{"formula": "C1 Ge3 Si2", "sg": "P3m1", "xc": "PBEsol", "a [Å]": 3.715, "lattice constant c [Å]": 9.147, "D_calc [g/cm^3]": 4.346, "mean nearest-neighbour (NN) spacing [Å]": 2.166, "minimum first-shell distance around Si [Å]": 1.891, "distance from Si to its farthest first-shell neighbor [Å]": 2.407}
{"formula": "As1 In1 N1 Sb1", "sg": "P3m1", "xc": "r2SCAN", "volume per atom [Å³/atom]": 22.6}
{"formula": "Co2 Fe3", "sg": "I4/mmm", "case": "+0.75% equibiaxial strain in (001)", "xc": "PBEsol", "volume per atom [Å³/atom]": 11.1}
{"formula": "Hf1 Se1 Si1", "sg": "P4/nmm", "case": "+2% equibiaxial strain in (001)", "xc": "PBE+D3(BJ)-ATM+SOC", "remark": "without LO-TO splitting", "ω_max(Γ) [cm⁻¹]": 335}
{"formula": "2H-Si₀.₅Ge₀.₅", "case": "+1.2% equibiaxial strain in (112̄0)", "xc": "PBE0", "calculated band gap [eV]": 1.56, "lab value": "Si0.5Ge0.5 (alloy, amorphous): optical gap = 1.45 eV (film, hydrogenated a-Si,Ge:H, about 50 at.% Ge, glow discharge, Tauc plot)"}
{"formula": "Bi1 Cu6 Zn1", "sg": "Pmm2", "xc": "r2SCAN", "near-Fermi-level density of states (DOS, window half-width ≈ 0.2 eV) [states/eV per atom]": 0.268}
{"formula": "S1 Se5", "sg": "C2", "xc": "HSE06", "calculated band gap [eV]": 1.36}
{"formula": "C1 N5 Nb5 Zr1", "sg": "P3m1", "xc": "PET-MAD-S 1.6 (machine-learned potential)", "formation energy [eV atom⁻¹]": -1.30}
{"formula": "wurtzite BeSe", "case": "-1.5% equibiaxial strain in (0001)", "xc": "HSE06@PBE", "calculated band gap [eV]": 3.85, "lab value": "unstrained BeSe (adamantine, F-43m): band gap = 4.3 eV (300 K)"}
{"formula": "ordered Hf₀.₅Ti₀.₅TaN₂", "sg": "P2/m", "xc": "PBEsol", "calculated band gap [eV]": 0.00}
{"formula": "Ni1 Ru1", "sg": "Cmmm", "xc": "PBE", "formation energy [eV atom⁻¹]": 0.36}
{"formula": "Ir1 Ni7 Si4", "sg": "P3̄m1", "xc": "PET-OMat-S (machine-learned potential)", "volume per atom [Å³/atom]": 11.3}